{"compound": "cubic Li2CdSi", "space_group": "F-43m", "method": "PET-OMAD-S (machine-learned potential)", "polycrystalline shear modulus in the Voigt-Reuss-Hill approximation [GPa]": 26.19, "aggregate Young's modulus Y (VRH) [GPa]": 67.20, "single-crystal elastic constant C11 [GPa]": 64.58, "single-crystal elastic constant C12 [GPa]": 45.08, "single-crystal elastic constant C44 [GPa]": 49.45, "Voigt-Reuss-Hill Poisson ratio ν_VRH": 0.283}
{"compound": "tetragonal MnPd9Au2", "space_group": "P4/mmm", "method": "PET-OMat-S (machine-learned potential)", "polycrystalline shear modulus in the Voigt-Reuss-Hill approximation [GPa]": 43.02, "aggregate Young's modulus Y (VRH) [GPa]": 117.8, "single-crystal elastic constant C11 [GPa]": 179.7, "single-crystal elastic constant C12 [GPa]": 140.3, "single-crystal elastic constant C13 [GPa]": 134.3, "single-crystal elastic constant C33 [GPa]": 175.8}
{"compound": "ε-Co", "space_group": "P4132", "system": "-1.5% biaxial strain in the (110) plane", "method": "DFT-r2SCAN", "magnetization M [Bohr magnetons per atom]": 1.80, "lab value": "unstrained Co (close-packed): saturation moment per atom = 1.7 μB"}
{"compound": "trigonal Pb5ZnS3Te3", "space_group": "P3m1", "method": "DFT-HSE06", "calculated minimum vertical band gap [eV]": 1.357, "median optical excitation energy [eV]": 3.111}
{"compound": "orthorhombic TiGa2", "space_group": "Cmmm", "system": "+2.4% uniaxial strain along [010]", "method": "DFT-r2SCAN", "mean density of states in a window of roughly ±0.2 eV centred on EF [states/eV per atom]": 0.416, "strain energy [meV/atom]": 3.976, "uniaxial stress (+ tensile, − compressive) [GPa]": 3.798}
{"compound": "trigonal Na2BePbP2", "space_group": "P3m1", "system": "-1% biaxial strain in the (0001) plane", "method": "DFT-PBEsol", "strain energy [meV/atom]": 1.968, "mean in-plane stress (negative in compression) [GPa]": -1.372}
{"compound": "tetragonal Mg2Sc2Ti", "space_group": "I4/mmm", "method": "PBEsol+DMFT", "highest long-lived on-site d-electron moment in the paramagnetic (PM) phase [Bohr magnetons]": 0.256, "largest instantaneous d-shell moment m_inst [Bohr magnetons]": 1.708, "mass enhancement m*/m": 1.108}
{"compound": "orthorhombic InB6N4As3", "space_group": "Imm2", "method": "DFT-r2SCAN", "largest In–ligand distance in the first coordination shell [Å]": 2.138}
{"compound": "rhombohedral TlUF6", "space_group": "R-3", "method": "DFT-PBEsol", "remark": "without LO-TO splitting", "ω_max(Γ) [cm⁻¹]": 589}
{"compound": "tetragonal SrLa2Te2F4", "space_group": "I4/mmm", "method": "DFT-PBEsol", "V/N [Å³ per atom]": 20.5}
{"compound": "Li8Si", "space_group": "I4/mmm", "method": "MS-B86bl", "remark": "doubtful: the k-mesh, or the interpolation on it, may be too coarse", "mean density of states in a window of roughly ±0.2 eV centred on EF [states/eV per atom]": 0.300}
{"compound": "cubic Cr4AgHgSe8", "space_group": "F-43m", "method": "DFT-PBEsol", "minimum optical phonon frequency ω_min at the Γ point (imaginary modes negative) [cm⁻¹]": 56.72}